P on O's site in monoclinic HfO2 (P21/c) (charge +1, at a 3-fold site of O, C1 symmetry) was studied in PBEsol at r2SCAN's lattice, where its P–O bond length at the defect equals 1.790 Å. Within r2SCAN meta-GGA, an O atom (bonded to 1 In, 1 Ga and 1 Zn; 3.67 Å from the defect) at interstitial H (charge +1; as a hydroxyl; nearest metals Ga at 2.4 Å, Ga at 2.6 Å, In at 2.7 Å, In at 2.8 Å and In at 2.8 Å) in amorphous InGaZnO4 (remark: such values missed their lab check; a learned potential made the glass) is found to have a ¹⁷O QCC (C_Q) of 5.44 MHz and an EFG tensor asymmetry of 0.31. Within r2SCAN on r2SCAN+rVV10 geometries, the reaction Si-C + H2O → Si-OH + H-C of one molecule with one Si-C bond in hydrogenated amorphous silicon carbonitride (SiCN:H) with 39% H (modelled as Si36N22C28H54) (at one 1.9 Å bond picked as typical, with the attacked Si bonded to 1 N and 3 C, and the leaving C to 1 H and 3 Si at angles of 104°, 110° and 121° to the bond) (remark: barely checked against measurements; the glass is a bond-switching model; probably about 0.2 eV too low, to judge by coupled cluster on molecules) is found to have a reaction barrier measured from the free molecule and the empty glass of 2.31 eV and an activation energy Ea from the lowest-energy pre-reaction state at the bond of 2.09 eV. the gas-phase reaction La(SiMe3)Cl2 → LaCl2 + SiMe3 was studied in a collision-limit estimate on ωB97M-V//PBE0-D3(BJ) (remark: not checked against measurements), where its common logarithm of an upper bound on the high-pressure-limit rate constant in s⁻¹ at 200 °C equals -7.9, its common logarithm of an upper bound on the high-pressure-limit rate constant in s⁻¹ at 300 °C equals -3.2 and its common logarithm of an upper bound on the high-pressure-limit rate constant in s⁻¹ at 400 °C equals 0.0. a-SiO2 of ordinary density, built by bond switching, containing one interstitial In atom (q = +2, midgap Fermi level, mean over the most stable site in each supercell) was studied in DD-PBE0 on r2SCAN geometries (remark: not checked against measurements; the glass is a bond-switching model), where its solution energy relative to a free indium atom equals 0.35 eV. Within transition-state theory on r2SCAN+rVV10, the reaction O-H* + GaMe3 → O-GaMe2* + CH4 (GaMe3 = trimethylgallium) on amorphous Al2O3 with 7.2 OH per nm² (1.11 nm² cell, gas at 10 Pa) (remark: this method missed its lab check on sticking probabilities; includes a surface proton's move; one patch of a glass that a learned potential made; the slab has a lower form) is found to have an Ea(from adsorbed state, 250 °C) in the Arrhenius rate law of 0.33 eV, a log10 of the pre-exponential factor for the reaction from the adsorbed state in s⁻¹ at 250 °C of 12.9 and a log k (base 10, k in s⁻¹) for the surface reaction from the adsorbed state at 250 °C of 9.7. Within r2SCAN+rVV10, polar orthorhombic (Pca21) HfO2 with Gd on 6.25% of the cation sites and compensating vacancies on 1.56% of the O sites ((111) film at +1% biaxial strain, one quasi-random Hf30Gd2O63 cell, single domain, axis 1 the long one and 3 along the polarization as counted from fluorite) (remark: not checked against measurements) is found to have a piezoelectric stress coefficient e33 of -1.34 C m⁻², a piezoelectric stress coefficient e31 of -1.76 C m⁻², a piezoelectric stress coefficient e32 of -1.51 C m⁻², a piezoelectric stress coefficient e15 of -0.27 C m⁻² and a piezoelectric stress coefficient e24 of 0.60 C m⁻². Within B3LYP-D4/C-PCM, the intermediate in the aqueous cleavage of the Si-C bond of Si(OH)3-CH3 (a cluster model of a low-k organosilicate) by water (helped by NH3) (3 further explicit waters, etchant at 1 mol/L, associative path; at this point: adduct) is found to have a Si–C(leaving group) distance of 1.886 Å. O on C's site next to a vacancy of C in 4H-SiC (P63mc) (4H polytype, charge -1, spin 1/2, on the hexagonal site of C and the quasi-cubic site of C, about Cs symmetry, nucleus: Si with 3 C at 1.89 to 1.94 Å and 1 Si at 2.30 Å, 2.3 Å from the atom with the most spin) was studied in PBEsol on HSE06 geometries (remark: the isotropic part lacks core polarization), where its Fermi-contact hyperfine coupling a for silicon-29 equals 11.9 MHz and its anisotropic ²⁹Si hyperfine constant b (A∥ = a + 2b) equals 0.88 MHz. Within PBEsol + Landauer transport, interstitial O at the asymmetric 40.5° grain boundary (5 -14 3)/(-5 -13 6) (Σ23) in bcc Mo (site ranked 54 of 86 from the most stable by a learned potential, 0.66 solute atoms per nm²) (remark: the same calculation in r2SCAN missed its lab check on pure metals' clean boundaries) is found to have a segregation-induced change in GB specific resistance of 0.078 fΩ m², a specific resistance of 0.969 fΩ m², a mean electron reflection probability for incidence from the (5 -14 3) grain of 55.2 %, a mean electron reflection probability for incidence from the (-5 -13 6) grain of 54.6 % and a conductance per area from the Landauer formula of 0.5665 ×10¹⁵ S/m². Within HSE06 on r2SCAN geometries, an interstitial Bi atom in organosilicate glass (SiCOH) with 25% CH2 bridges (q = +2, midgap Fermi level, mean over the most stable site in each supercell) (remark: not checked against measurements; the glass is a bond-switching model) is found to have a solution energy relative to a free bismuth atom of 2.93 eV. the surface reaction CHNH_ads → HCN_ads + H_ads on NiAl(110), Al/Ni termination was studied in harmonic transition-state theory on optB88-vdW//rev-vdW-DF2 (remark: the same calculation in rev-vdW-DF2 missed its lab check on barriers), where its log10(k1/s⁻¹), forward step, T = 200 °C equals 0.0, its log10(k1/s⁻¹), forward step, T = 300 °C equals 2.4, its log10(k1/s⁻¹), forward step, T = 400 °C equals 4.1 and its base-10 logarithm of the per-site reverse rate constant in s⁻¹ at 300 °C and unit coverages equals 2.6. oxygen replacing one silicon atom in the topmost atomic plane of the nickel/silicon-terminated (010) surface of NiSi (indexed with b < a < c, O off-site after relaxation) was studied in rev-vdW-DF2 (remark: a host atom moved far off its site), where its Δz of O from the topmost clean-surface atoms (positive outward) equals -0.02 Å, its off-centre displacement of the oxygen atom equals 2.22 Å, its shortest O–Si distance equals 1.68 Å, its shortest O–Ni distance equals 1.93 Å, its Bader effective charge of O equals -1.32 e and its Δr_max (host atoms) equals 1.28 Å. Within ωB97M-V/C-PCM//B3LYP-D4, the aq. reaction producing CH3COOH + SiH(OH)2(OSiH3) from CH3C(O)OOH + SiH(OH)2(SiH3) (un-ionized molecules at 1 M in pure water, without explicit solvation) (remark: checked against only a few measurements) is found to have a Gibbs free energy change for the reaction at 25 °C of -552.8 kJ/mol. the gas-phase dissociative electron attachment e⁻ + Hf(O)H2 → HfH2 + O⁻ was studied in r2SCAN-D4//ωB97X-D3(BJ) (remark: not checked against measurements), where its thermodynamic energy threshold E_thr at 0 K equals 6.53 eV. CF4 adsorbed on TiN(111) with a full monolayer of NH at the next N lattice sites (associative (non-dissociative) adsorption at 1.08 nm⁻²) was studied in r2SCAN+rVV10 (remark: not checked against measurements; an idealized termination), where its adsorption energy, defined as E(adsorbate/surface) − E(surface) − E(free adsorbate) equals -0.20 eV.